A surface Cu atom (bonded to 9 Cu, and to C of the adsorbate; 0.2 Å above the adsorbate-free surface's top heavy atom; one of 2 alike) beside the adsorbed product of the step W(CO)6 → W(CO)5* + CO* on clean (111) surface of copper (coverage 1.14 per nm²) was studied in r2SCAN+rVV10 (remark: the product may have lower forms), where its shortest bond length Cu-Cu equals 2.49 Å, its longest bond length Cu-Cu equals 2.62 Å and its bond length Cu-C (to the adsorbate) equals 2.45 Å.